Simulation summary

| formula | system | method | remark | segregation energy from the film's middle (negative if favorable) [eV per Ba] |
|---|---|---|---|---|
| t-HfO2 (101) slab in vacuum (P42/nmc, 6 cation layers) | bare slab with 1 Ba replacing surface-layer Hf and 1 oxygen vacancy per 45 Å² in-plane cell, indices in the 3.6 × 3.6 × 5.2 Å basis | one-shot HSE06 on r2SCAN+rVV10 orbitals and geometries | the same calculation in r2SCAN+rVV10 missed its lab check; the doped film is only metastable; includes the doped film's leaving its phase with the dopants in the middle | -1.918 |